Calculated properties

Task: estimate the HSE06 ΔSCF on r2SCAN geometries result for a Zn atom (neighbours O at 1.85, 1.88 and 1.92 Å; nearest metal Ga at 3.01 Å) in amorphous gallium-zinc oxide (1:2 Ga:Zn) (undefected host, quenched structure no. 5) (remark: not checked against measurements; a learned potential made the glass).
Answer: Zn 2p chemical shift in binding energy, referenced to the average of all Zn sites in the defect-free film 0.28 eV

Q: What does LAK ΔSCF on r2SCAN geometries give for the metal atom (of those within 4 Å) whose 1s level changes most at an O vacancy (charge +2) in amorphous indium-zinc oxide (5:1 In:Zn) (remark: not checked against measurements; a learned potential made the glass; some sites aren't minima in HSE06; some sites include a lasting rearrangement of the glass)?
A: The dispersion (1 s.d.) of indium 3d core-level shifts among the 28 such sites occupied by indium is 0.28 eV.

Q: What does r2SCAN on r2SCAN+rVV10 geometries give for a freestanding (100)-oriented nonpolar Pbcn ZrO2 thin film with a thickness of 6 cation layers ((a, b, c) = (5.0, 5.6, 5.2) Å for indexing, 2:1 F-for-O exchange on both faces, 1 O replaced per face per 29 Å² cell) (remark: not checked against measurements; the Pbcn crystal isn't quite a minimum; the bare film is only metastable)?
A: The energy of the exchange reaction between the bare film and HF, evolving H2O, per O replaced by 2 F (negative if exothermic) is -3.065 eV.

Q: What does r²SCAN give for F replacing O complexed with Ge replacing Y (F_O–Ge_Y) in C-type O3Y2 (charge -2, on the Y site with 6 O at 2.25 to 2.33 Å, atom: Ge with 2 O at 1.96 to 1.99 Å, part of the defect)?
A: The ground-state Bader charge of Ge is 0.16 e.